First-principles data

Formula, System, Theory, Remark, ⁷¹Ga QCC (C_Q) [MHz]
amorphous InGaZnO4 of low density (5.53 g/cm³), "Ga atom (bonded to 4 O; 3.80 Å from the defect) at an O vacancy holding two H (charge +2; as one H on metal and a hydroxyl; the missing O was bonded to 2 In and 2 Zn; nearest metals In at 1.9 Å, In at 2.1 Å, Zn at 2.4 Å, Zn at 3.1 Å and Ga at 3.6 Å)", LAK on r²SCAN geometries, such values missed their lab check; a learned potential made the glass, 17.9